First-principles data

1. Li2TaNbO6 (R3): PBE (remark: doubtful) mean electron effective mass 1.41 electron masses